Relaxed structures from a DFT study of Mg on Si's site at the Si core of the Lomer edge dislocation in SiC (F-43m)

They can include metastable forms and reference structures, such as a clean host or a free molecule. Learned potentials proposed many of the starting structures, and made any amorphous part.

The defect in the dipole's cell (C280MgSi279, net moment 2 μB), relaxed in r2SCAN with forces of up to 0.23 eV/Å left:
560
Lattice="15.3561 -15.482 -1.5404 15.3562 15.482 1.5401 0 0 12.3218" pbc="T T T"
Si 15.316 -13.822 0
C 13.918 -12.655 0
C 16.971 -12.725 0
Si 15.747 -9.398 0
Si 18.827 -9.44 0
Si 12.736 -9.321 -0.001
Si 9.728 -9.207 -0.001
C 14.276 -8.266 0
C 17.313 -8.304 0
C 20.431 -8.349 0
C 8.187 -8.194 -0.001
C 11.271 -8.209 -0.002
Si 6.663 -5.165 0.021
Si 9.711 -5.165 0.022
Si 12.732 -5.08 0.004
Si 15.73 -4.991 0.001
Si 18.819 -4.947 0
Si 21.965 -4.877 0
Si 25.122 -4.877 0
C 5.179 -4.067 0.009
C 11.195 -4.066 0.009
C 14.16 -3.91 0.002
C 17.211 -3.86 0
C 20.337 -3.79 0
C 26.75 -3.79 0
C 23.544 -3.691 0
Si 7.03 -1.045 0.024
Si 9.343 -1.044 0.024
Si 4.186 -0.676 0.004
Si 12.188 -0.675 0.004
Si 1.131 -0.584 0.001
Si 15.244 -0.583 0.001
Si 18.352 -0.516 0
Si 28.735 -0.516 0
Si 21.55 -0.366 0
Si 25.537 -0.366 0
C 8.187 -4.243 0.161
C 15.07 -14.908 1.54
Si 14.075 -11.567 1.539
Si 17.124 -11.631 1.54
C 18.759 -10.557 1.541
C 15.665 -10.491 1.54
C 12.679 -10.378 1.539
Si 8.187 -7.187 1.545
Si 11.277 -7.199 1.547
Si 14.287 -7.199 1.541
Si 17.324 -7.192 1.54
Si 20.434 -7.2 1.54
Si 23.543 -7.203 1.54
C 12.779 -6.124 1.543
C 15.787 -6.083 1.541
C 18.866 -6.073 1.54
C 21.988 -6.032 1.54
Si 5.254 -3.019 1.546
Si 11.12 -3.018 1.546
Si 14.036 -2.822 1.541
Si 17.093 -2.759 1.541
Si 20.255 -2.666 1.54
Si 26.833 -2.666 1.54
Si 23.544 -2.536 1.54
C 3.935 -1.758 1.541
C 12.439 -1.757 1.541
C 15.46 -1.671 1.54
C 18.556 -1.612 1.54
C 28.531 -1.612 1.54
C 21.771 -1.481 1.54
C 25.317 -1.481 1.54
Si 3.051 1.6 1.542
Si 13.323 1.6 1.542
Si 16.415 1.66 1.54
Si 19.438 1.756 1.54
Si 27.65 1.756 1.54
Si 22.255 2.084 1.54
Si 24.833 2.084 1.54
C 8.187 2.421 1.546
C 4.781 2.663 1.543
C 11.594 2.663 1.543
C 14.76 2.757 1.54
C 17.813 2.826 1.54
C 20.7 3.045 1.54
C 26.387 3.045 1.54
C 23.544 3.32 1.54
Si 6.622 5.951 1.541
Si 9.753 5.951 1.541
Si 12.904 6.042 1.54
Si 15.984 6.084 1.54
Si 18.995 6.16 1.539
Si 22.003 6.275 1.54
C 8.187 7.115 1.54
C 11.3 7.133 1.54
C 14.418 7.178 1.54
C 17.454 7.215 1.54
C 20.46 7.273 1.538
Si 18.998 10.402 1.544
Si 12.912 10.534 1.54
Si 16.001 10.49 1.541
C 14.519 11.622 1.54
C 17.57 11.572 1.542
C 6.627 -6.199 1.556
C 9.747 -6.199 1.556
Si 8.187 -3.187 1.581
C 6.772 -2.046 1.557
C 9.601 -2.045 1.557
Si 6.244 1.453 1.552
Si 10.131 1.453 1.552
Si 15.316 -13.822 3.08
C 13.918 -12.656 3.08
C 16.97 -12.725 3.08
Si 15.748 -9.399 3.081
Si 18.827 -9.439 3.081
Si 12.741 -9.328 3.082
Si 9.73 -9.213 3.081
C 14.278 -8.268 3.081
C 17.313 -8.303 3.081
C 20.431 -8.349 3.081
C 8.187 -8.205 3.082
C 11.277 -8.221 3.084
Si 6.652 -5.171 3.086
Si 9.722 -5.17 3.086
Si 12.731 -5.075 3.082
Si 15.729 -4.989 3.081
Si 18.819 -4.947 3.081
Si 21.965 -4.877 3.081
Si 25.122 -4.877 3.081
C 8.187 -4.181 3.113
C 5.18 -4.062 3.083
C 11.194 -4.062 3.083
C 14.16 -3.907 3.081
C 17.212 -3.86 3.081
C 20.338 -3.79 3.081
C 26.749 -3.79 3.081
C 23.544 -3.691 3.081
Si 7.037 -1.031 3.088
Si 9.337 -1.03 3.089
Si 4.18 -0.675 3.082
Si 12.194 -0.675 3.082
Si 1.128 -0.584 3.081
Si 15.247 -0.583 3.081
Si 18.353 -0.516 3.08
Si 28.734 -0.516 3.08
Si 21.55 -0.365 3.08
Si 25.537 -0.365 3.08
C 5.899 0.387 3.083
C 10.476 0.387 3.083
C 2.801 0.516 3.081
C 13.573 0.516 3.081
C 16.661 0.574 3.08
C 19.76 0.67 3.08
C 27.328 0.67 3.08
C 22.725 1.066 3.08
C 24.362 1.066 3.08
Si 8.187 3.589 3.084
Si 4.907 3.769 3.082
Si 11.468 3.768 3.082
Si 14.607 3.851 3.081
Si 17.657 3.915 3.08
Si 20.609 4.097 3.08
Si 26.479 4.098 3.079
Si 23.544 4.286 3.08
C 6.596 4.791 3.082
C 9.779 4.791 3.082
C 12.971 4.925 3.081
C 16.066 4.991 3.08
C 19.052 5.104 3.079
C 22.012 5.266 3.079
C 25.075 5.266 3.079
Si 11.297 8.282 3.081
Si 14.407 8.29 3.081
Si 17.443 8.282 3.082
Si 20.454 8.283 3.087
C 9.743 9.45 3.081
C 12.865 9.409 3.081
C 15.944 9.398 3.081
C 18.952 9.358 3.083
Si 14.638 12.723 3.081
Si 17.694 12.659 3.081
C 16.271 13.811 3.081
C 15.07 -14.908 4.621
Si 14.077 -11.57 4.621
Si 17.125 -11.632 4.621
C 18.76 -10.557 4.621
C 15.666 -10.492 4.621
C 12.682 -10.383 4.621
Si 8.187 -7.192 4.621
Si 11.274 -7.197 4.621
Si 14.286 -7.199 4.621
Si 17.324 -7.192 4.621
Si 20.434 -7.2 4.621
Si 23.543 -7.203 4.621
C 6.637 -6.19 4.621
C 9.737 -6.19 4.621
C 12.777 -6.122 4.621
C 15.786 -6.082 4.621
C 18.865 -6.073 4.621
C 21.988 -6.032 4.621
Si 8.187 -3.173 4.621
Si 5.253 -3.018 4.621
Si 11.12 -3.017 4.621
Si 14.037 -2.822 4.621
Si 17.093 -2.758 4.621
Si 20.255 -2.665 4.621
Si 26.832 -2.666 4.621
Si 23.544 -2.536 4.621
C 6.77 -2.043 4.621
C 9.603 -2.042 4.621
C 3.932 -1.758 4.621
C 12.442 -1.757 4.621
C 15.461 -1.671 4.621
C 18.557 -1.612 4.621
C 28.53 -1.612 4.621
C 21.771 -1.481 4.621
C 25.317 -1.481 4.621
Si 6.235 1.445 4.621
Si 10.14 1.444 4.621
Si 3.049 1.599 4.621
Si 13.326 1.6 4.621
Si 16.415 1.66 4.62
Si 19.438 1.756 4.62
Si 27.65 1.756 4.62
Si 22.255 2.084 4.62
Si 24.833 2.084 4.62
C 8.187 2.419 4.621
C 4.78 2.662 4.621
C 11.595 2.662 4.621
C 14.761 2.757 4.621
C 17.813 2.826 4.62
C 20.7 3.044 4.62
C 26.387 3.045 4.62
C 23.544 3.32 4.62
Si 6.621 5.953 4.621
Si 9.753 5.953 4.621
Si 12.904 6.043 4.621
Si 15.982 6.083 4.621
Si 18.99 6.154 4.622
Si 22.001 6.269 4.621
C 8.187 7.116 4.621
C 11.3 7.133 4.621
C 14.417 7.178 4.621
C 17.453 7.213 4.621
C 20.454 7.261 4.624
Si 18.999 10.406 4.622
Si 12.912 10.535 4.621
Si 16.002 10.492 4.621
C 14.519 11.622 4.621
C 17.57 11.574 4.621
C 8.187 -4.181 6.129
Si 15.317 -13.822 6.161
C 13.919 -12.656 6.162
C 16.972 -12.725 6.161
Si 15.749 -9.399 6.161
Si 18.828 -9.44 6.161
Si 12.741 -9.328 6.16
Si 9.73 -9.213 6.16
C 14.278 -8.268 6.161
C 17.314 -8.304 6.161
C 20.432 -8.349 6.161
C 8.187 -8.205 6.159
C 11.277 -8.221 6.157
Si 6.652 -5.171 6.156
Si 9.723 -5.17 6.156
Si 12.731 -5.075 6.16
Si 15.729 -4.989 6.161
Si 18.819 -4.947 6.161
Si 21.965 -4.877 6.161
Si 25.122 -4.877 6.161
C 5.18 -4.062 6.159
C 11.194 -4.062 6.159
C 14.16 -3.907 6.161
C 17.212 -3.86 6.161
C 20.338 -3.79 6.161
C 26.749 -3.79 6.161
C 23.544 -3.691 6.161
Si 7.037 -1.031 6.153
Si 9.337 -1.03 6.153
Si 4.18 -0.675 6.16
Si 12.194 -0.674 6.16
Si 1.128 -0.583 6.161
Si 15.247 -0.583 6.161
Si 18.353 -0.516 6.161
Si 28.734 -0.516 6.161
Si 21.55 -0.365 6.161
Si 25.537 -0.365 6.161
C 5.9 0.387 6.158
C 10.476 0.387 6.158
C 2.801 0.516 6.161
C 13.573 0.516 6.161
C 16.661 0.574 6.161
C 19.76 0.671 6.161
C 27.328 0.671 6.161
C 22.725 1.067 6.161
C 24.362 1.067 6.161
Si 8.188 3.589 6.158
Si 4.907 3.768 6.159
Si 11.468 3.768 6.159
Si 14.606 3.85 6.161
Si 17.654 3.912 6.161
Si 20.607 4.095 6.161
Si 26.48 4.095 6.161
Si 23.544 4.284 6.161
C 6.596 4.791 6.16
C 9.779 4.791 6.16
C 12.971 4.925 6.161
C 16.065 4.99 6.161
C 19.049 5.099 6.161
C 22.012 5.262 6.161
C 25.076 5.262 6.161
Si 11.297 8.282 6.161
Si 14.407 8.29 6.161
Si 17.444 8.283 6.161
Si 20.457 8.285 6.161
C 9.743 9.45 6.161
C 12.865 9.409 6.161
C 15.945 9.399 6.161
C 18.954 9.359 6.161
Si 14.637 12.724 6.161
Si 17.694 12.66 6.161
C 16.27 13.811 6.161
C 15.072 -14.908 7.702
Si 14.075 -11.567 7.702
Si 17.125 -11.632 7.701
C 18.761 -10.559 7.701
C 15.666 -10.491 7.702
C 12.679 -10.378 7.703
Si 8.187 -7.187 7.697
Si 11.277 -7.199 7.695
Si 14.287 -7.199 7.7
Si 17.324 -7.192 7.701
Si 20.434 -7.201 7.701
Si 23.543 -7.203 7.701
C 6.627 -6.199 7.686
C 9.747 -6.199 7.686
C 12.779 -6.124 7.698
C 15.787 -6.083 7.701
C 18.866 -6.073 7.701
C 21.988 -6.033 7.701
Si 8.187 -3.187 7.661
Si 5.254 -3.019 7.696
Si 11.12 -3.018 7.696
Si 14.036 -2.822 7.701
Si 17.093 -2.758 7.701
Si 20.255 -2.665 7.701
Si 26.833 -2.666 7.701
Si 23.544 -2.536 7.701
C 6.772 -2.045 7.685
C 9.601 -2.045 7.685
C 3.935 -1.758 7.701
C 12.439 -1.757 7.701
C 15.46 -1.671 7.701
C 18.556 -1.612 7.701
C 28.531 -1.612 7.701
C 21.77 -1.481 7.701
C 25.317 -1.481 7.701
Si 6.244 1.453 7.689
Si 10.131 1.453 7.689
Si 3.052 1.6 7.7
Si 13.323 1.6 7.7
Si 16.414 1.66 7.702
Si 19.437 1.756 7.702
Si 27.65 1.756 7.702
Si 22.255 2.084 7.702
Si 24.833 2.083 7.702
C 8.188 2.421 7.696
C 4.781 2.663 7.699
C 11.594 2.663 7.699
C 14.759 2.757 7.702
C 17.812 2.826 7.702
C 20.7 3.044 7.702
C 26.388 3.044 7.702
C 23.544 3.319 7.702
Si 6.622 5.951 7.701
Si 9.753 5.951 7.701
Si 12.903 6.042 7.701
Si 15.982 6.083 7.701
Si 18.99 6.154 7.7
Si 22.001 6.269 7.701
C 8.187 7.116 7.701
C 11.299 7.133 7.701
C 14.417 7.178 7.701
C 17.452 7.213 7.701
C 20.454 7.261 7.697
Si 18.999 10.406 7.7
Si 12.912 10.535 7.701
Si 16.002 10.493 7.701
C 14.519 11.622 7.701
C 17.57 11.575 7.701
C 8.187 -4.243 9.081
Si 15.317 -13.822 9.242
C 13.919 -12.656 9.242
C 16.973 -12.726 9.242
Si 15.747 -9.398 9.242
Si 18.828 -9.44 9.241
Si 12.736 -9.321 9.243
Si 9.728 -9.207 9.242
C 14.277 -8.266 9.241
C 17.313 -8.304 9.241
C 20.432 -8.35 9.241
C 8.187 -8.194 9.243
C 11.271 -8.209 9.243
Si 6.663 -5.165 9.22
Si 9.711 -5.165 9.22
Si 12.732 -5.079 9.238
Si 15.73 -4.991 9.241
Si 18.819 -4.947 9.241
Si 21.965 -4.877 9.241
Si 25.122 -4.877 9.241
C 5.179 -4.067 9.233
C 11.195 -4.066 9.233
C 14.161 -3.91 9.24
C 17.212 -3.86 9.241
C 20.337 -3.79 9.241
C 26.75 -3.79 9.241
C 23.544 -3.691 9.241
Si 7.03 -1.045 9.218
Si 9.343 -1.043 9.217
Si 4.186 -0.676 9.238
Si 12.188 -0.675 9.238
Si 1.131 -0.584 9.241
Si 15.244 -0.583 9.24
Si 18.352 -0.516 9.241
Si 28.736 -0.516 9.241
Si 21.55 -0.365 9.242
Si 25.538 -0.365 9.242
C 5.916 0.401 9.23
C 10.46 0.401 9.23
C 2.807 0.516 9.242
C 13.568 0.516 9.241
C 16.659 0.574 9.242
C 19.759 0.67 9.242
C 27.329 0.671 9.242
C 22.725 1.066 9.242
C 24.362 1.066 9.242
Si 8.188 3.587 9.24
Si 4.909 3.766 9.241
Si 11.466 3.766 9.241
Si 14.606 3.85 9.242
Si 17.656 3.915 9.242
Si 20.608 4.097 9.243
Si 26.479 4.098 9.242
Si 23.544 4.286 9.242
C 6.597 4.789 9.241
C 9.778 4.789 9.241
C 12.97 4.923 9.242
C 16.065 4.991 9.242
C 19.052 5.104 9.243
C 22.012 5.266 9.243
C 25.075 5.266 9.243
Si 11.297 8.281 9.242
Si 14.406 8.289 9.241
Si 17.443 8.282 9.24
Si 20.454 8.283 9.235
C 9.743 9.449 9.242
C 12.865 9.408 9.242
C 15.944 9.398 9.241
C 18.951 9.358 9.239
Si 14.638 12.723 9.241
Si 17.694 12.659 9.241
C 16.271 13.811 9.241
C 15.072 -14.908 10.782
Si 14.074 -11.567 10.782
Si 17.125 -11.632 10.782
C 18.761 -10.559 10.781
C 15.665 -10.491 10.782
C 12.679 -10.378 10.782
Si 8.187 -7.175 10.782
Si 11.264 -7.181 10.782
Si 14.284 -7.198 10.782
Si 17.323 -7.192 10.781
Si 20.434 -7.201 10.782
Si 23.543 -7.203 10.782
C 6.645 -6.163 10.782
C 9.729 -6.163 10.782
C 12.776 -6.119 10.782
C 15.786 -6.083 10.782
C 18.865 -6.073 10.782
C 21.988 -6.033 10.782
Mg 8.187 -3.213 10.782
Si 5.245 -3.058 10.782
Si 11.129 -3.057 10.782
Si 14.042 -2.834 10.782
Si 17.093 -2.76 10.782
Si 20.255 -2.666 10.782
Si 26.833 -2.666 10.782
Si 23.544 -2.537 10.782
C 6.611 -1.896 10.782
C 9.762 -1.894 10.782
C 3.934 -1.755 10.782
C 12.44 -1.754 10.782
C 15.456 -1.669 10.782
C 18.555 -1.612 10.782
C 28.532 -1.612 10.782
C 21.77 -1.481 10.782
C 25.317 -1.481 10.782
Si 6.249 1.447 10.782
Si 10.126 1.447 10.782
Si 3.054 1.599 10.782
Si 13.321 1.6 10.782
Si 16.414 1.66 10.782
Si 19.437 1.756 10.782
Si 27.65 1.756 10.782
Si 22.255 2.084 10.782
Si 24.833 2.084 10.782
C 8.188 2.419 10.782
C 4.785 2.658 10.782
C 11.59 2.658 10.782
C 14.758 2.756 10.782
C 17.812 2.826 10.782
C 20.7 3.045 10.782
C 26.387 3.045 10.782
C 23.544 3.32 10.782
Si 6.622 5.951 10.782
Si 9.753 5.951 10.782
Si 12.903 6.042 10.782
Si 15.984 6.084 10.782
Si 18.994 6.16 10.783
Si 22.003 6.275 10.782
C 8.187 7.115 10.782
C 11.299 7.132 10.782
C 14.417 7.178 10.782
C 17.454 7.215 10.782
C 20.46 7.273 10.783
Si 18.998 10.402 10.778
Si 12.912 10.535 10.782
Si 16.001 10.49 10.781
C 14.519 11.622 10.782
C 17.57 11.572 10.78
C 5.916 0.401 12.333
C 10.46 0.401 12.333
C 2.807 0.516 12.322
C 13.568 0.516 12.322
C 16.659 0.574 12.322
C 19.759 0.67 12.322
C 27.328 0.671 12.322
C 22.725 1.066 12.322
C 24.362 1.066 12.322
Si 8.188 3.587 12.324
Si 4.909 3.766 12.323
Si 11.466 3.766 12.323
Si 14.606 3.85 12.322
Si 17.657 3.915 12.322
Si 20.609 4.098 12.322
Si 26.478 4.098 12.322
Si 23.544 4.287 12.322
C 6.597 4.789 12.322
C 9.778 4.789 12.322
C 12.97 4.923 12.322
C 16.065 4.991 12.322
C 19.052 5.104 12.322
C 22.013 5.267 12.322
C 25.074 5.268 12.322
Si 11.297 8.281 12.322
Si 14.407 8.289 12.322
Si 17.446 8.284 12.322
Si 20.467 8.3 12.322
C 9.743 9.449 12.322
C 12.865 9.408 12.322
C 15.945 9.399 12.322
C 18.955 9.362 12.322
Si 17.688 12.648 12.322
Si 14.637 12.722 12.322
C 16.275 13.812 12.322
